Relaxed structures from a DFT study of Co(EtCp)2 adsorbed on Si-terminated CoSi2(111) precovered with 4.0 CH3 per nm²

They can include metastable forms and reference structures, such as a clean host or a free molecule. Learned potentials proposed many of the starting structures, and made any amorphous part.

A slab (C20Co49H36Si96, net moment 0.4 μB), relaxed in rev-vdW-DF2 with the first 72 atoms held:
201
Lattice="13.1029 0 0 -6.5515 11.3475 0 0 0 32.5" pbc="T T F"
Si 4.368 0 6
Si 10.919 0 6
Si 1.092 1.891 6
Si 7.643 1.891 6
Si -2.184 3.783 6
Si 4.368 3.783 6
Si 1.092 5.674 6
Si 7.643 5.674 6
Si -2.184 7.565 6
Si 4.368 7.565 6
Si -5.46 9.456 6
Si 1.092 9.456 6
Co 2.184 0 6.772
Co 8.735 0 6.772
Co -1.092 1.891 6.772
Co 5.46 1.891 6.772
Co 2.184 3.783 6.772
Co 8.735 3.783 6.772
Co -1.092 5.674 6.772
Co 5.459 5.674 6.772
Co -4.368 7.565 6.772
Co 2.184 7.565 6.772
Co -1.092 9.456 6.772
Co 5.459 9.456 6.772
Si 0 0 7.544
Si 6.551 0 7.544
Si 3.276 1.891 7.544
Si 9.827 1.891 7.544
Si 0 3.783 7.544
Si 6.551 3.783 7.544
Si -3.276 5.674 7.544
Si 3.276 5.674 7.544
Si 0 7.565 7.544
Si 6.551 7.565 7.544
Si -3.276 9.456 7.544
Si 3.276 9.456 7.544
Si 2.184 0 9.088
Si 8.735 0 9.088
Si -1.092 1.891 9.088
Si 5.46 1.891 9.088
Si 2.184 3.783 9.088
Si 8.735 3.783 9.088
Si -1.092 5.674 9.088
Si 5.459 5.674 9.088
Si -4.368 7.565 9.088
Si 2.184 7.565 9.088
Si -1.092 9.456 9.088
Si 5.459 9.456 9.088
Co 0 0 9.861
Co 6.551 0 9.861
Co 3.276 1.891 9.861
Co 9.827 1.891 9.861
Co 0 3.783 9.861
Co 6.551 3.783 9.861
Co -3.276 5.674 9.861
Co 3.276 5.674 9.861
Co 0 7.565 9.861
Co 6.551 7.565 9.861
Co -3.276 9.456 9.861
Co 3.276 9.456 9.861
Si 4.368 0 10.633
Si 10.919 0 10.633
Si 1.092 1.891 10.633
Si 7.643 1.891 10.633
Si -2.184 3.783 10.633
Si 4.368 3.783 10.633
Si 1.092 5.674 10.633
Si 7.643 5.674 10.633
Si -2.184 7.565 10.633
Si 4.368 7.565 10.633
Si -5.46 9.456 10.633
Si 1.092 9.456 10.633
Si 0.04 0.07 12.177
Si 3.256 1.858 12.17
Si 9.867 1.962 12.177
Si -0.02 3.748 12.17
Si 6.59 3.854 12.178
Si 9.804 5.638 12.171
Si 3.317 5.745 12.18
Si 6.528 7.527 12.171
Si 0.042 7.634 12.178
Si 3.255 9.419 12.171
Si -3.235 9.526 12.177
Si -0.02 11.311 12.17
Co 10.94 0.037 12.867
Co 7.663 1.927 12.866
Co 4.388 3.821 12.87
Co 1.113 5.71 12.869
Co -2.163 7.601 12.867
Co -5.44 9.491 12.865
Co 4.379 0.018 13.144
Co 1.102 1.91 13.143
Co -2.174 3.801 13.145
Co 1.103 9.472 13.149
Co 7.65 5.691 13.152
Co 4.376 7.581 13.155
Si 8.768 0.058 13.483
Si 5.492 1.95 13.486
Si 2.217 3.84 13.491
Si -1.058 5.731 13.486
Si -4.334 7.623 13.483
Si 5.492 9.515 13.484
Si 11.979 1.837 13.776
Si 8.702 3.727 13.777
Si 5.425 5.617 13.791
Si 2.151 7.508 13.785
Si -1.123 9.4 13.778
Si -4.4 11.292 13.769
Si 7.47 1.591 15.168
Si 4.2 3.493 15.173
Si 0.922 5.377 15.174
Si -2.353 7.266 15.169
Si 7.464 9.151 15.167
Si 4.191 11.052 15.17
Si 0.867 1.505 15.456
Si 10.694 3.395 15.459
Si 7.418 5.287 15.47
Si 4.143 7.179 15.475
Si 0.868 9.068 15.465
Si -2.409 10.958 15.457
Co 8.528 7.201 15.649
Co 1.972 10.985 15.649
Co 5.248 1.529 15.656
Co 1.978 3.42 15.663
Co -1.299 5.31 15.655
Co 5.244 9.097 15.65
Co 11.784 1.502 16.087
Co 8.506 3.389 16.087
Co 5.239 5.29 16.113
Co 1.958 7.174 16.099
Co -1.318 9.065 16.09
Co -4.6 10.949 16.072
Si 9.563 1.439 16.619
Si 6.286 3.321 16.615
Si 3.013 5.216 16.623
Si -0.263 7.109 16.622
Si -3.538 9.002 16.61
Si 6.287 10.897 16.609
Si 3.107 1.596 16.654
Si -0.164 3.499 16.669
Si 9.665 5.389 16.651
Si 6.394 7.295 16.674
Si 3.11 9.179 16.673
Si -0.165 11.064 16.667
C 9.739 5.544 18.547
C 3.167 1.673 18.551
C -0.093 3.666 18.567
C 6.569 7.602 18.552
C 3.216 9.383 18.563
C -0.039 11.211 18.562
H 7.056 8.58 18.704
H 7.19 0.694 18.82
H 0.382 4.624 18.84
H -2.84 6.47 18.836
H 3.692 10.347 18.806
H 3.65 0.77 18.95
H 3.738 2.559 18.866
H 5.525 0.053 19.004
H 2.148 1.725 18.962
H 0.481 2.835 19.002
H -1.109 3.635 18.985
H 10.265 4.68 18.976
H 8.717 5.568 18.954
H 7.19 6.826 19.021
H 5.586 7.62 19.045
H 3.812 8.571 19.002
H 2.211 9.355 19.008
H 0.359 10.277 18.984
H 5.496 5.299 19.299
H 3.239 6.193 19.428
H 7.517 3.539 19.547
C 5.499 4.431 19.952
C 6.573 3.499 20.088
H 2.377 4.089 20.45
C 3.039 6.14 20.51
H 2.035 6.56 20.67
C 4.448 4.045 20.846
C 6.183 2.506 21.045
C 3.11 4.7 21.01
H 3.768 6.787 21.023
H 9.268 3.059 21.165
H 9.456 5.582 21.198
H 6.783 1.66 21.37
C 4.881 2.847 21.515
H 10.914 3.59 21.563
H 7.229 6.984 21.628
C 9.874 3.583 21.919
Co 6.194 4.367 21.914
H 2.805 4.636 22.069
C 9.376 5.011 22.136
H 4.309 2.305 22.265
C 7.059 6.193 22.356
C 7.977 5.134 22.661
H 9.845 2.993 22.847
H -3.06 5.52 22.857
C 5.866 5.991 23.115
H 4.972 6.609 23.08
C 7.34 4.287 23.632
C 6.043 4.812 23.911
H 7.76 3.378 24.054
H 5.306 4.378 24.582

A slab (C20Co49H36Si96, net moment 0.4 μB), relaxed in rev-vdW-DF2 with the first 72 atoms held:
201
Lattice="13.1029 0 0 -6.5515 11.3475 0 0 0 32.5" pbc="T T F"
Si 4.368 0 6
Si 10.919 0 6
Si 1.092 1.891 6
Si 7.643 1.891 6
Si -2.184 3.783 6
Si 4.368 3.783 6
Si 1.092 5.674 6
Si 7.643 5.674 6
Si -2.184 7.565 6
Si 4.368 7.565 6
Si -5.46 9.456 6
Si 1.092 9.456 6
Co 2.184 0 6.772
Co 8.735 0 6.772
Co -1.092 1.891 6.772
Co 5.46 1.891 6.772
Co 2.184 3.783 6.772
Co 8.735 3.783 6.772
Co -1.092 5.674 6.772
Co 5.459 5.674 6.772
Co -4.368 7.565 6.772
Co 2.184 7.565 6.772
Co -1.092 9.456 6.772
Co 5.459 9.456 6.772
Si 0 0 7.544
Si 6.551 0 7.544
Si 3.276 1.891 7.544
Si 9.827 1.891 7.544
Si 0 3.783 7.544
Si 6.551 3.783 7.544
Si -3.276 5.674 7.544
Si 3.276 5.674 7.544
Si 0 7.565 7.544
Si 6.551 7.565 7.544
Si -3.276 9.456 7.544
Si 3.276 9.456 7.544
Si 2.184 0 9.088
Si 8.735 0 9.088
Si -1.092 1.891 9.088
Si 5.46 1.891 9.088
Si 2.184 3.783 9.088
Si 8.735 3.783 9.088
Si -1.092 5.674 9.088
Si 5.459 5.674 9.088
Si -4.368 7.565 9.088
Si 2.184 7.565 9.088
Si -1.092 9.456 9.088
Si 5.459 9.456 9.088
Co 0 0 9.861
Co 6.551 0 9.861
Co 3.276 1.891 9.861
Co 9.827 1.891 9.861
Co 0 3.783 9.861
Co 6.551 3.783 9.861
Co -3.276 5.674 9.861
Co 3.276 5.674 9.861
Co 0 7.565 9.861
Co 6.551 7.565 9.861
Co -3.276 9.456 9.861
Co 3.276 9.456 9.861
Si 4.368 0 10.633
Si 10.919 0 10.633
Si 1.092 1.891 10.633
Si 7.643 1.891 10.633
Si -2.184 3.783 10.633
Si 4.368 3.783 10.633
Si 1.092 5.674 10.633
Si 7.643 5.674 10.633
Si -2.184 7.565 10.633
Si 4.368 7.565 10.633
Si -5.46 9.456 10.633
Si 1.092 9.456 10.633
Si 0.04 0.07 12.18
Si 3.253 1.853 12.17
Si 9.87 1.959 12.179
Si -0.021 3.744 12.17
Si 6.593 3.85 12.177
Si 9.808 5.637 12.169
Si 3.316 5.744 12.176
Si 6.532 7.532 12.17
Si 0.039 7.637 12.177
Si 3.257 9.424 12.171
Si -3.238 9.528 12.178
Si -0.021 11.312 12.17
Co 10.941 0.036 12.873
Co 7.666 1.927 12.868
Co 4.388 3.817 12.864
Co 1.113 5.711 12.864
Co -2.164 7.603 12.866
Co -5.44 9.494 12.871
Co 4.376 0.018 13.149
Co 7.657 5.691 13.141
Co 4.378 7.585 13.14
Co 1.102 9.476 13.143
Co 1.1 1.907 13.155
Co -2.171 3.798 13.15
Si 8.77 0.058 13.492
Si 5.494 1.948 13.483
Si 2.216 3.841 13.477
Si -1.059 5.733 13.478
Si -4.336 7.624 13.488
Si 5.492 9.514 13.499
Si 11.978 1.832 13.791
Si 8.705 3.726 13.778
Si 5.429 5.62 13.764
Si 2.152 7.512 13.771
Si -1.124 9.402 13.776
Si -4.401 11.291 13.789
Si 7.475 1.592 15.173
Si 4.189 3.472 15.165
Si 0.915 5.375 15.164
Si -2.358 7.266 15.166
Si 7.474 9.167 15.177
Si 4.202 11.054 15.182
Si 0.867 1.5 15.475
Si 10.696 3.392 15.466
Si 7.419 5.283 15.452
Si 4.143 7.181 15.453
Si 0.869 9.072 15.458
Si -2.405 10.96 15.467
Co 1.968 3.42 15.64
Co -1.306 5.311 15.643
Co 5.255 1.526 15.651
Co 8.525 7.202 15.658
Co 5.255 9.096 15.675
Co 1.978 10.988 15.664
Co 11.789 1.503 16.111
Co 8.509 3.392 16.09
Co 5.226 5.274 16.062
Co 1.956 7.173 16.077
Co -1.317 9.062 16.084
Co -4.586 10.959 16.11
Si 9.565 1.438 16.631
Si 6.289 3.329 16.61
Si 3.011 5.221 16.599
Si -0.263 7.11 16.607
Si 6.384 7.265 16.645
Si -3.535 8.996 16.613
Si 6.295 10.894 16.648
Si 3.117 1.618 16.665
Si -0.162 3.51 16.665
Si 9.665 5.389 16.663
Si 3.108 9.169 16.67
Si -0.163 11.061 16.674
C 3.265 1.906 18.544
C -0.024 3.754 18.549
C 6.445 7.287 18.546
C 9.799 5.524 18.56
C 3.139 9.294 18.57
C -0.113 11.201 18.572
H 3.614 2.936 18.726
H 0.359 4.765 18.762
H -2.657 6.377 18.825
H 6.85 0.832 18.871
H 6.891 6.349 18.911
H 7.048 8.139 18.897
H 3.528 10.278 18.88
H 3.987 1.207 18.986
H 2.287 1.769 19.031
H 0.672 3.018 18.973
H -1.006 3.631 19.026
H 10.237 4.602 18.969
H 8.804 5.66 19.005
H 5.427 7.361 18.954
H 3.767 8.5 18.998
H 2.122 9.17 18.967
H 0.511 10.404 18.997
H -1.128 11.092 18.981
H -4.135 10.551 19.197
H 5.825 9.933 19.79
H -3.945 8.005 20.028
H -0.083 1.215 20.117
C -3.865 10.235 20.205
C -3.76 8.881 20.644
C 6.013 9.939 20.863
H 11.519 1.37 21.002
C -0.503 1.174 21.136
H 2.983 0.828 21.3
C -3.571 11.089 21.319
H 6.098 7.761 21.378
H -0.022 3.248 21.549
H 9.489 6.102 21.472
C 6.153 8.797 21.701
Co -5.216 9.917 21.71
C 6.192 11.126 21.658
C 0.105 2.262 22.016
C -3.455 8.883 22.043
H 1.182 2.099 22.17
C -3.326 10.259 22.449
C 9.17 6.415 22.477
H 8.079 6.557 22.453
H -2.128 7.506 22.941
C -3.219 7.691 22.92
H -0.376 2.294 23.006
C 6.47 9.266 23.017
C 6.463 10.7 22.995
H 9.39 5.589 23.167
H -3.108 10.598 23.46
H 0.133 0.001 23.839
H 6.677 8.643 23.885
H -3.498 7.948 23.956

A slab (C20Co49H36Si96, net moment 0.4 μB), relaxed in rev-vdW-DF2 with the first 72 atoms held:
201
Lattice="13.1029 0 0 -6.5515 11.3475 0 0 0 32.5" pbc="T T F"
Si 4.368 0 6
Si 10.919 0 6
Si 1.092 1.891 6
Si 7.643 1.891 6
Si -2.184 3.783 6
Si 4.368 3.783 6
Si 1.092 5.674 6
Si 7.643 5.674 6
Si -2.184 7.565 6
Si 4.368 7.565 6
Si -5.46 9.456 6
Si 1.092 9.456 6
Co 2.184 0 6.772
Co 8.735 0 6.772
Co -1.092 1.891 6.772
Co 5.46 1.891 6.772
Co 2.184 3.783 6.772
Co 8.735 3.783 6.772
Co -1.092 5.674 6.772
Co 5.459 5.674 6.772
Co -4.368 7.565 6.772
Co 2.184 7.565 6.772
Co -1.092 9.456 6.772
Co 5.459 9.456 6.772
Si 0 0 7.544
Si 6.551 0 7.544
Si 3.276 1.891 7.544
Si 9.827 1.891 7.544
Si 0 3.783 7.544
Si 6.551 3.783 7.544
Si -3.276 5.674 7.544
Si 3.276 5.674 7.544
Si 0 7.565 7.544
Si 6.551 7.565 7.544
Si -3.276 9.456 7.544
Si 3.276 9.456 7.544
Si 2.184 0 9.088
Si 8.735 0 9.088
Si -1.092 1.891 9.088
Si 5.46 1.891 9.088
Si 2.184 3.783 9.088
Si 8.735 3.783 9.088
Si -1.092 5.674 9.088
Si 5.459 5.674 9.088
Si -4.368 7.565 9.088
Si 2.184 7.565 9.088
Si -1.092 9.456 9.088
Si 5.459 9.456 9.088
Co 0 0 9.861
Co 6.551 0 9.861
Co 3.276 1.891 9.861
Co 9.827 1.891 9.861
Co 0 3.783 9.861
Co 6.551 3.783 9.861
Co -3.276 5.674 9.861
Co 3.276 5.674 9.861
Co 0 7.565 9.861
Co 6.551 7.565 9.861
Co -3.276 9.456 9.861
Co 3.276 9.456 9.861
Si 4.368 0 10.633
Si 10.919 0 10.633
Si 1.092 1.891 10.633
Si 7.643 1.891 10.633
Si -2.184 3.783 10.633
Si 4.368 3.783 10.633
Si 1.092 5.674 10.633
Si 7.643 5.674 10.633
Si -2.184 7.565 10.633
Si 4.368 7.565 10.633
Si -5.46 9.456 10.633
Si 1.092 9.456 10.633
Si 0.042 0.071 12.179
Si 3.253 1.853 12.171
Si 9.87 1.961 12.178
Si -0.02 3.745 12.171
Si 6.593 3.852 12.177
Si 9.808 5.637 12.17
Si 3.316 5.744 12.177
Si 6.532 7.532 12.17
Si 0.04 7.636 12.177
Si 3.256 9.422 12.17
Si -3.236 9.527 12.178
Si -0.022 11.311 12.17
Co 10.942 0.036 12.869
Co 7.665 1.927 12.867
Co 4.388 3.818 12.865
Co 1.113 5.711 12.867
Co -2.163 7.601 12.866
Co -5.438 9.494 12.869
Co -2.172 3.799 13.148
Co 7.656 5.691 13.144
Co 4.378 7.584 13.143
Co 1.102 9.475 13.144
Co 4.375 0.018 13.151
Co 1.102 1.908 13.154
Si 8.77 0.058 13.485
Si 5.494 1.949 13.482
Si 2.217 3.841 13.483
Si -1.058 5.732 13.483
Si -4.334 7.624 13.486
Si 5.494 9.514 13.491
Si 11.979 1.834 13.784
Si 8.705 3.727 13.778
Si 5.428 5.619 13.769
Si 2.153 7.511 13.776
Si -1.125 9.401 13.778
Si -4.401 11.291 13.791
Si 7.475 1.592 15.169
Si 4.189 3.478 15.166
Si 0.917 5.379 15.17
Si -2.355 7.265 15.169
Si 7.478 9.167 15.173
Si 4.2 11.05 15.173
Si 0.869 1.506 15.474
Si 10.697 3.394 15.465
Si 7.42 5.284 15.456
Si 4.143 7.179 15.457
Si 0.868 9.069 15.458
Si -2.408 10.962 15.47
Co 5.253 1.529 15.648
Co 1.969 3.424 15.65
Co -1.302 5.312 15.65
Co 8.526 7.203 15.654
Co 5.256 9.093 15.663
Co 1.979 10.984 15.653
Co 11.787 1.5 16.097
Co 8.51 3.391 16.089
Co 5.229 5.276 16.072
Co 1.958 7.176 16.086
Co -1.319 9.064 16.087
Co -4.587 10.965 16.112
Si 9.566 1.436 16.621
Si 6.29 3.329 16.609
Si 3.012 5.223 16.609
Si -0.263 7.113 16.62
Si -3.539 8.995 16.614
Si 6.291 10.889 16.622
Si -0.16 11.064 16.648
Si 3.119 1.622 16.673
Si -0.165 3.504 16.673
Si 9.663 5.391 16.667
Si 6.385 7.27 16.654
Si 3.114 9.172 16.669
C -0.074 11.236 18.541
C 3.293 1.931 18.551
C -0.062 3.694 18.564
C 9.788 5.541 18.561
C 6.458 7.344 18.551
C 3.184 9.334 18.567
H 3.778 2.91 18.702
H 7.017 0.811 18.815
H 0.433 4.646 18.817
H -2.637 6.372 18.817
H 3.67 10.285 18.845
H 6.905 6.42 18.945
H 7.069 8.204 18.863
H 3.915 1.157 19.02
H 2.31 1.948 19.044
H 0.514 2.866 18.999
H -1.069 3.683 19.004
H 10.185 4.608 18.986
H 8.801 5.733 19.003
H 5.446 7.439 18.969
H 3.746 8.495 19.001
H 2.166 9.315 18.982
H 0.445 10.37 18.976
H -1.092 11.279 18.954
H -4.295 10.955 19.291
H -0.017 0.445 19.431
H -2.219 9.259 19.542
C -4.263 10.092 19.948
C -3.159 9.194 20.086
C -0.215 0.386 20.512
H 5.731 9.665 20.457
H 11.873 0.778 20.674
C -5.299 9.678 20.847
H 0.496 1.053 21.024
C -3.517 8.194 21.047
C 6.449 10.296 21.013
H 6.189 0.043 21.163
H -0.441 8.86 21.181
H -2.889 7.369 21.375
C -4.827 8.497 21.52
H 1.185 9.474 21.54
H 3.913 1.37 21.617
C 0.152 9.426 21.914
Co -3.562 10.06 21.909
H 6.149 10.225 22.073
C -0.409 10.834 22.11
C 3.78 0.573 22.346
H 7.723 7.941 22.275
C -1.808 10.899 22.645
H 6.79 0.039 22.817
H 0.165 8.855 22.854
C 2.602 0.322 23.113
H 1.683 0.902 23.083
C -2.403 10.027 23.62
C -3.719 10.498 23.906
H -1.942 9.136 24.039
H -4.432 10.033 24.581

A slab (C20Co49H36Si96, net moment 0.4 μB), relaxed in rev-vdW-DF2 with the first 72 atoms held:
201
Lattice="13.1029 0 0 -6.5515 11.3475 0 0 0 32.5" pbc="T T F"
Si 4.368 0 6
Si 10.919 0 6
Si 1.092 1.891 6
Si 7.643 1.891 6
Si -2.184 3.783 6
Si 4.368 3.783 6
Si 1.092 5.674 6
Si 7.643 5.674 6
Si -2.184 7.565 6
Si 4.368 7.565 6
Si -5.46 9.456 6
Si 1.092 9.456 6
Co 2.184 0 6.772
Co 8.735 0 6.772
Co -1.092 1.891 6.772
Co 5.46 1.891 6.772
Co 2.184 3.783 6.772
Co 8.735 3.783 6.772
Co -1.092 5.674 6.772
Co 5.459 5.674 6.772
Co -4.368 7.565 6.772
Co 2.184 7.565 6.772
Co -1.092 9.456 6.772
Co 5.459 9.456 6.772
Si 0 0 7.544
Si 6.551 0 7.544
Si 3.276 1.891 7.544
Si 9.827 1.891 7.544
Si 0 3.783 7.544
Si 6.551 3.783 7.544
Si -3.276 5.674 7.544
Si 3.276 5.674 7.544
Si 0 7.565 7.544
Si 6.551 7.565 7.544
Si -3.276 9.456 7.544
Si 3.276 9.456 7.544
Si 2.184 0 9.088
Si 8.735 0 9.088
Si -1.092 1.891 9.088
Si 5.46 1.891 9.088
Si 2.184 3.783 9.088
Si 8.735 3.783 9.088
Si -1.092 5.674 9.088
Si 5.459 5.674 9.088
Si -4.368 7.565 9.088
Si 2.184 7.565 9.088
Si -1.092 9.456 9.088
Si 5.459 9.456 9.088
Co 0 0 9.861
Co 6.551 0 9.861
Co 3.276 1.891 9.861
Co 9.827 1.891 9.861
Co 0 3.783 9.861
Co 6.551 3.783 9.861
Co -3.276 5.674 9.861
Co 3.276 5.674 9.861
Co 0 7.565 9.861
Co 6.551 7.565 9.861
Co -3.276 9.456 9.861
Co 3.276 9.456 9.861
Si 4.368 0 10.633
Si 10.919 0 10.633
Si 1.092 1.891 10.633
Si 7.643 1.891 10.633
Si -2.184 3.783 10.633
Si 4.368 3.783 10.633
Si 1.092 5.674 10.633
Si 7.643 5.674 10.633
Si -2.184 7.565 10.633
Si 4.368 7.565 10.633
Si -5.46 9.456 10.633
Si 1.092 9.456 10.633
Si 0.04 0.07 12.178
Si 3.255 1.855 12.17
Si 9.868 1.961 12.179
Si -0.023 3.744 12.17
Si 6.594 3.851 12.178
Si 9.807 5.637 12.17
Si 3.317 5.742 12.176
Si 6.533 7.528 12.17
Si 0.04 7.635 12.177
Si 3.257 9.423 12.17
Si -3.236 9.527 12.178
Si -0.02 11.313 12.17
Co 10.941 0.037 12.87
Co 7.666 1.927 12.87
Co 4.391 3.817 12.867
Co 1.112 5.709 12.865
Co -2.163 7.602 12.866
Co -5.438 9.492 12.867
Co 4.378 0.018 13.145
Co 1.101 1.908 13.148
Co 7.656 5.689 13.148
Co 4.381 7.582 13.14
Co 1.102 9.476 13.142
Co -2.175 3.799 13.152
Si 8.769 0.057 13.492
Si 5.494 1.948 13.489
Si 2.219 3.84 13.482
Si -1.059 5.732 13.482
Si -4.334 7.622 13.487
Si 5.493 9.514 13.487
Si 11.978 1.835 13.787
Si 8.703 3.724 13.784
Si 5.43 5.617 13.775
Si 2.153 7.511 13.766
Si -1.124 9.402 13.775
Si -4.399 11.292 13.777
Si 7.476 1.592 15.177
Si 4.199 3.48 15.17
Si 0.913 5.366 15.166
Si -2.359 7.269 15.169
Si 7.475 9.156 15.169
Si 4.198 11.058 15.173
Si 0.871 1.506 15.467
Si 10.694 3.395 15.47
Si 7.421 5.284 15.464
Si 4.145 7.176 15.452
Si 0.867 9.07 15.454
Si -2.406 10.961 15.461
Co 1.98 3.419 15.648
Co -1.309 5.314 15.647
Co 5.255 1.528 15.66
Co 8.526 7.201 15.657
Co 5.253 9.095 15.658
Co 1.979 10.985 15.664
Co 11.79 1.507 16.105
Co 8.509 3.39 16.098
Co 5.234 5.281 16.084
Co 1.954 7.167 16.067
Co -1.317 9.065 16.085
Co -4.591 10.955 16.086
Si 9.567 1.436 16.636
Si 6.288 3.328 16.623
Si 3.015 5.221 16.606
Si -0.263 7.112 16.607
Si -3.537 9.002 16.617
Si 3.111 9.162 16.644
Si 6.293 10.894 16.599
Si 3.114 1.608 16.666
Si -0.157 3.51 16.666
Si 9.663 5.392 16.675
Si 6.386 7.277 16.665
Si -0.163 11.06 16.672
C 0.005 3.801 18.539
C 3.171 9.222 18.545
C 3.195 1.777 18.56
C 9.759 5.539 18.572
C 6.481 7.401 18.565
C -0.085 11.202 18.571
H 0.508 4.767 18.711
H 3.679 2.729 18.837
H 6.984 0.786 18.856
H -2.756 6.429 18.853
H 7.138 8.236 18.852
H 3.636 8.301 18.927
H 2.15 9.278 18.947
H 3.752 10.095 18.883
H 3.774 0.944 18.984
H 2.181 1.748 18.984
H 0.597 3.004 19.007
H -0.987 3.829 19.011
H 10.237 4.642 18.992
H 8.75 5.623 18.998
H 6.886 6.468 18.982
H 5.48 7.561 18.99
H 0.453 10.341 18.992
H -1.1 11.208 18.991
H 6.673 10.472 19.441
H 11.234 0.935 19.51
H -4.069 9.743 19.666
C -6.496 11.308 20.133
C 12.089 0.909 20.185
C -4.075 9.592 20.757
H 2.411 10.647 20.775
H -4.868 8.866 20.992
H -3.11 9.141 21.029
C 0.977 0.26 21.185
H 3.085 0.262 21.227
H 9.399 1.742 21.218
C -0.737 1.834 21.244
H 4.348 8.862 21.235
H 7.673 1.358 21.349
H -1.36 2.675 21.538
C -4.282 10.912 21.495
C 8.657 1.18 21.803
C 2.423 11.032 21.805
C 0.475 1.426 21.868
Co 5.636 11.265 21.968
C 4.536 9.519 22.081
H 1.618 10.49 22.336
C 3.722 10.648 22.449
H -4.202 10.766 22.586
H 0.945 1.901 22.727
H 8.637 1.598 22.821
H 6.474 8.749 22.907
C 5.658 9.465 22.956
C 4.344 11.266 23.586
C 5.544 10.555 23.884
H 10.545 0.813 24.094
H 6.257 10.803 24.667
